Simulation summary

the elementary step CH$_{2}$N* → HCN* + H* at the Ni/Si-terminated (111) surface of NiSi was studied in rev-vdW-DF2, where its C-H bond length in the transition state (breaking bond) equals 1.37 Å, its magnitude of the imaginary frequency at the transition state in the rigid-slab approximation equals 692 cm⁻¹, its Bader charge on the adsorbate in the transition state (net) equals -1.63 e and its zero-point energy correction to the forward activation energy equals -0.18 eV.
the step from cyclo[CH(O)CH$_{2}$CH$_{2}$CHCHCH$_{2}$CH$_{2}$CH]* and O* (initial state) to cyclo[CCH$_{2}$CH$_{2}$CH(O)CHCH$_{2}$CH$_{2}$CH]* and OH* (final state) on the Rh(111) facet was studied in rev-vdW-DF2, where its C-H bond length in the transition state (breaking bond) equals 1.38 Å, its forming H-O bond distance at the TS equals 1.27 Å, its magnitude of the imaginary frequency at the transition state in the rigid-slab approximation equals 1544 cm⁻¹, its Bader charge on the adsorbate in the transition state (net) equals -1.14 e and its zero-point energy correction to the forward activation energy equals -0.22 eV.
the elementary step CH$_{3}$CH* + O* → CH$_{2}$CH* + OH* on Pt(111) was studied in rev-vdW-DF2, where its C-H bond length in the transition state (breaking bond) equals 1.37 Å, its forming H-O bond distance at the TS equals 1.28 Å, its magnitude of the imaginary frequency at the transition state in the rigid-slab approximation equals 1263 cm⁻¹, its Bader charge on the adsorbate in the transition state (net) equals -0.46 e and its zero-point energy correction to the forward activation energy equals -0.13 eV.
Within rev-vdW-DF2, the elementary step CH$_{3}$NCH* → CH$_{3}$NC* + H* at the Al/Ir-terminated (110) surface of IrAl is found to have a C-H bond length in the transition state (breaking bond) of 1.42 Å, a magnitude of the imaginary frequency at the transition state in the rigid-slab approximation of 625 cm⁻¹, a Bader charge on the adsorbate in the transition state (net) of -0.64 e and a zero-point energy correction to the forward activation energy of -0.17 eV.
splitting of chemisorbed CHOH into adsorbed COH and a hydrogen adatom on Si-terminated CoSi$_{2}$(111) was studied in rev-vdW-DF2, where its C-H bond length in the transition state (breaking bond) equals 1.46 Å, its magnitude of the imaginary frequency at the transition state in the rigid-slab approximation equals 705 cm⁻¹, its Bader charge on the adsorbate in the transition state (net) equals -0.77 e and its zero-point energy correction to the forward activation energy equals -0.14 eV.
Within rev-vdW-DF2, decomposition of surface-bound CH$_{3}$C(CH$_{3}$)CH$_{3}$ to CH$_{3}$C(CH$_{2}$)CH$_{3}$* and H* on Ru/Si-terminated CsCl-type RuSi (110) is found to have a C-H bond length in the transition state (breaking bond) of 1.60 Å, a magnitude of the imaginary frequency at the transition state in the rigid-slab approximation of 342 cm⁻¹, a Bader charge on the adsorbate in the transition state (net) of 0.09 e and a zero-point energy correction to the forward activation energy of -0.22 eV.
CH$_{3}$C(CH)NC(CH$_{3}$)NC(CH$_{2}$)CH$_{2}$* → CH$_{3}$C(C)NC(CH$_{3}$)NC(CH$_{2}$)CH$_{2}$* + H* on Cu(111) was studied in rev-vdW-DF2, where its C-H bond length in the transition state (breaking bond) equals 1.80 Å, its magnitude of the imaginary frequency at the transition state in the rigid-slab approximation equals 918 cm⁻¹, its Bader charge on the adsorbate in the transition state (net) equals -1.19 e and its zero-point energy correction to the forward activation energy equals -0.19 eV.
Within rev-vdW-DF2, splitting of chemisorbed CHC into adsorbed C2 and a hydrogen adatom on Si-terminated Mo$_{5}$Si$_{3}$(110) (remark: the barrier may be far too high, as the path may not begin at the reactant's lowest pose) is found to have a C-H bond length in the transition state (breaking bond) of 1.64 Å, a magnitude of the imaginary frequency at the transition state in the rigid-slab approximation of 939 cm⁻¹, a Bader charge on the adsorbate in the transition state (net) of -2.32 e and a zero-point energy correction to the forward activation energy of -0.14 eV.
CH$_{3}$CCHCCH$_{3}$(ads) → CH$_{3}$CCHCCH$_{2}$(ads) + H(ads) on Al-terminated θ-phase CuAl$_{2}$(001) was studied in rev-vdW-DF2, where its C-H bond length in the transition state (breaking bond) equals 1.87 Å, its magnitude of the imaginary frequency at the transition state in the rigid-slab approximation equals 495 cm⁻¹, its Bader charge on the adsorbate in the transition state (net) equals -2.34 e and its zero-point energy correction to the forward activation energy equals -0.16 eV.
CH$_{3}$CH$_{2}$CH$_{2}$C* → CH$_{2}$CH$_{2}$CH$_{2}$C* + H* on Ir(211) was studied in rev-vdW-DF2, where its C-H bond length in the transition state (breaking bond) equals 1.44 Å, its magnitude of the imaginary frequency at the transition state in the rigid-slab approximation equals 745 cm⁻¹, its Bader charge on the adsorbate in the transition state (net) equals -0.22 e and its zero-point energy correction to the forward activation energy equals -0.12 eV.
Within rev-vdW-DF2, the reaction CH2CH* → CH2C* + H* on Mo(321) is found to have a C-H bond length in the transition state (breaking bond) of 1.68 Å, a magnitude of the imaginary frequency at the transition state in the rigid-slab approximation of 858 cm⁻¹, a Bader charge on the adsorbate in the transition state (net) of -1.30 e and a zero-point energy correction to the forward activation energy of -0.12 eV.
the reaction cyclo[CH2CH2CHCHCH]* → CpH* + H* on Mo/N-terminated β-Mo2N(001) was studied in rev-vdW-DF2, where its C-H bond length in the transition state (breaking bond) equals 1.60 Å, its magnitude of the imaginary frequency at the transition state in the rigid-slab approximation equals 918 cm⁻¹, its Bader charge on the adsorbate in the transition state (net) equals -0.99 e and its zero-point energy correction to the forward activation energy equals -0.13 eV.
the elementary step CH$_{3}$C(CH$_{2}$)N* + O* → CH$_{3}$C(CH)N* + OH* on Co(0001) was studied in rev-vdW-DF2, where its C-H bond length in the transition state (breaking bond) equals 1.46 Å, its forming H-O bond distance at the TS equals 1.26 Å, its magnitude of the imaginary frequency at the transition state in the rigid-slab approximation equals 1507 cm⁻¹, its Bader charge on the adsorbate in the transition state (net) equals -1.66 e and its zero-point energy correction to the forward activation energy equals -0.14 eV.
Within rev-vdW-DF2, CH$_{3}$N(C)CH$_{2}$* → CH$_{3}$N(C)CH* + H* on W(110) is found to have a C-H bond length in the transition state (breaking bond) of 1.53 Å, a magnitude of the imaginary frequency at the transition state in the rigid-slab approximation of 1014 cm⁻¹, a Bader charge on the adsorbate in the transition state (net) of -1.39 e and a zero-point energy correction to the forward activation energy of -0.15 eV.
splitting of chemisorbed CHCHC into adsorbed CCHC and a hydrogen adatom on Al-terminated Al$_{3}$Ti(110) was studied in rev-vdW-DF2, where its C-H bond length in the transition state (breaking bond) equals 1.58 Å, its magnitude of the imaginary frequency at the transition state in the rigid-slab approximation equals 943 cm⁻¹, its Bader charge on the adsorbate in the transition state (net) equals -3.60 e and its zero-point energy correction to the forward activation energy equals -0.16 eV.
Within rev-vdW-DF2, the decomposition of adsorbed CH$_{4}$ to adsorbed CH$_{3}$ and adsorbed H on the nitrogen-terminated (10$\bar{1}$1) face of ε-TaN is found to have a C-H bond length in the transition state (breaking bond) of 1.44 Å, a magnitude of the imaginary frequency at the transition state in the rigid-slab approximation of 1060 cm⁻¹, a Bader charge on the adsorbate in the transition state (net) of -0.37 e and a zero-point energy correction to the forward activation energy of -0.12 eV.
cyclo[C(CH(CH$_{2}$)(CH$_{3}$))CHCC(CH$_{3}$)(O)CHCH]* → cyclo[C(CH(CH$_{2}$)$_{2}$)CHCC(CH$_{3}$)(O)CHCH]* + H* on Ru(10$\bar{1}$5) was studied in rev-vdW-DF2, where its C-H bond length in the transition state (breaking bond) equals 1.56 Å, its magnitude of the imaginary frequency at the transition state in the rigid-slab approximation equals 962 cm⁻¹, its Bader charge on the adsorbate in the transition state (net) equals -1.44 e and its zero-point energy correction to the forward activation energy equals -0.17 eV.
the reaction Ni(CH2CHCH2)(Cp)* + O* → Ni(cyclo[CCHCHCHCH])(CH2CHCH2)* + OH* on Ni(111) was studied in rev-vdW-DF2, where its C-H bond length in the transition state (breaking bond) equals 1.45 Å, its forming H-O bond distance at the TS equals 1.26 Å, its magnitude of the imaginary frequency at the transition state in the rigid-slab approximation equals 1506 cm⁻¹, its Bader charge on the adsorbate in the transition state (net) equals -0.75 e and its zero-point energy correction to the forward activation energy equals -0.11 eV.
splitting of chemisorbed Ta(C$_{2}$H$_{5}$)I$_{4}$ into adsorbed Ta(C$_{2}$H$_{4}$)I$_{4}$ and a hydrogen adatom on Al-terminated Al$_{3}$Ta(110) was studied in rev-vdW-DF2, where its C-H bond length in the transition state (breaking bond) equals 1.53 Å, its magnitude of the imaginary frequency at the transition state in the rigid-slab approximation equals 1390 cm⁻¹, its Bader charge on the adsorbate in the transition state (net) equals -2.70 e and its zero-point energy correction to the forward activation energy equals -0.17 eV.
Within rev-vdW-DF2, the elementary step CH$_{2}$NH$_{2}$* → CHNH$_{2}$* + H* at the Al/Ni-terminated (110) surface of NiAl is found to have a C-H bond length in the transition state (breaking bond) of 1.76 Å, a magnitude of the imaginary frequency at the transition state in the rigid-slab approximation of 762 cm⁻¹, a Bader charge on the adsorbate in the transition state (net) of -1.03 e and a zero-point energy correction to the forward activation energy of -0.14 eV.
the reaction Ru(Cp)* → Ru(cyclo[CCHCHCHCH])* + H* on Al-terminated RuAl(100) was studied in rev-vdW-DF2, where its C-H bond length in the transition state (breaking bond) equals 1.77 Å, its magnitude of the imaginary frequency at the transition state in the rigid-slab approximation equals 1372 cm⁻¹, its Bader charge on the adsorbate in the transition state (net) equals -2.29 e and its zero-point energy correction to the forward activation energy equals -0.20 eV.
the reaction CH3CH2CH2* → CH3CH2CH* + H* on Si-terminated NiSi2(111) was studied in rev-vdW-DF2, where its C-H bond length in the transition state (breaking bond) equals 1.80 Å, its magnitude of the imaginary frequency at the transition state in the rigid-slab approximation equals 557 cm⁻¹, its Bader charge on the adsorbate in the transition state (net) equals -1.01 e and its zero-point energy correction to the forward activation energy equals -0.17 eV.
the elementary step CH$_{3}$CH$_{2}$CH$_{2}$C* → CH$_{3}$CH$_{2}$CHC* + H* at the N/Ti-terminated (100) surface of TiN was studied in rev-vdW-DF2, where its C-H bond length in the transition state (breaking bond) equals 1.87 Å, its magnitude of the imaginary frequency at the transition state in the rigid-slab approximation equals 220 cm⁻¹, its Bader charge on the adsorbate in the transition state (net) equals -0.48 e and its zero-point energy correction to the forward activation energy equals -0.14 eV.
Within rev-vdW-DF2, CHCHCHCHCH* ⟶ CHCHCCHCH* + H* at the Ni-terminated (100) facet of δ-phase Ni$_{2}$Si (lattice constants b < a < c) is found to have a C-H bond length in the transition state (breaking bond) of 1.41 Å, a magnitude of the imaginary frequency at the transition state in the rigid-slab approximation of 703 cm⁻¹, a Bader charge on the adsorbate in the transition state (net) of -1.30 e and a zero-point energy correction to the forward activation energy of -0.14 eV.
Within rev-vdW-DF2, the reaction Sc(Me-amd)* → Sc(CH3NC(CH3)NCH2)* + H* on Sc/Si-terminated ScSi(010) (axes c < a < b) (Me-amd: N,N'-dimethylacetamidinate) (remark: the barrier may be too low, as DFT didn't follow the whole path) is found to have a C-H bond length in the transition state (breaking bond) of 1.71 Å, a magnitude of the imaginary frequency at the transition state in the rigid-slab approximation of 650 cm⁻¹, a Bader charge on the adsorbate in the transition state (net) of -0.62 e and a zero-point energy correction to the forward activation energy of -0.19 eV.
Within rev-vdW-DF2, the reaction Ti(C6H6)* → Ti(cyclo[CCHCHCHCHCH])* + H* on Al-terminated γ-TiAl(110) is found to have a C-H bond length in the transition state (breaking bond) of 1.71 Å, a magnitude of the imaginary frequency at the transition state in the rigid-slab approximation of 1161 cm⁻¹, a Bader charge on the adsorbate in the transition state (net) of -0.63 e and a zero-point energy correction to the forward activation energy of -0.21 eV.
Within rev-vdW-DF2, the splitting of adsorbed CCHCHCHCHC into adsorbed CCHCHCHCC and one hydrogen adatom on the silicon-terminated (210) face of TiSi (axis lengths b < c < a) is found to have a C-H bond length in the transition state (breaking bond) of 1.63 Å, a magnitude of the imaginary frequency at the transition state in the rigid-slab approximation of 1023 cm⁻¹, a Bader charge on the adsorbate in the transition state (net) of -3.21 e and a zero-point energy correction to the forward activation energy of -0.19 eV.
splitting of chemisorbed CH$_{3}$CH into adsorbed CH$_{2}$CH and a hydrogen adatom on Si-terminated NbSi$_{2}$(10$\bar{1}$2) was studied in rev-vdW-DF2, where its C-H bond length in the transition state (breaking bond) equals 1.59 Å, its magnitude of the imaginary frequency at the transition state in the rigid-slab approximation equals 810 cm⁻¹, its Bader charge on the adsorbate in the transition state (net) equals -1.12 e and its zero-point energy correction to the forward activation energy equals -0.13 eV.
Within rev-vdW-DF2, the elementary step CH$_{2}$C* → CHC* + H* on Si-terminated MoSi$_{2}$(10$\bar{1}$1) (hexagonal phase) is found to have a C-H bond length in the transition state (breaking bond) of 1.59 Å, a magnitude of the imaginary frequency at the transition state in the rigid-slab approximation of 1177 cm⁻¹, a Bader charge on the adsorbate in the transition state (net) of -2.45 e and a zero-point energy correction to the forward activation energy of -0.18 eV.
Within rev-vdW-DF2, the reaction Co(iPr-amd)* → Co(CH3CH(CH2)NC(CH3)NCH(CH3)CH3)* + H* on Al/Co-terminated CoAl(110) (iPr-amd: N,N'-diisopropylacetamidinate) is found to have a C-H bond length in the transition state (breaking bond) of 1.57 Å, a magnitude of the imaginary frequency at the transition state in the rigid-slab approximation of 952 cm⁻¹, a Bader charge on the adsorbate in the transition state (net) of -0.53 e and a zero-point energy correction to the forward activation energy of -0.17 eV.
the reaction Sc(MeCp)3* → Sc(cyclo[C(CH2)CHCHCHCH])(MeCp)2* + H* on Al/Sc-terminated Al3Sc(111) was studied in rev-vdW-DF2, where its C-H bond length in the transition state (breaking bond) equals 1.68 Å, its magnitude of the imaginary frequency at the transition state in the rigid-slab approximation equals 783 cm⁻¹, its Bader charge on the adsorbate in the transition state (net) equals -0.85 e and its zero-point energy correction to the forward activation energy equals -0.20 eV.
Within rev-vdW-DF2, the reaction cyclo[CH2CH2CHCHCH]* → CpH* + H* on Si-terminated IrSi(011) (axes b < a < c) is found to have a C-H bond length in the transition state (breaking bond) of 1.76 Å, a magnitude of the imaginary frequency at the transition state in the rigid-slab approximation of 408 cm⁻¹, a Bader charge on the adsorbate in the transition state (net) of -0.98 e and a zero-point energy correction to the forward activation energy of -0.19 eV.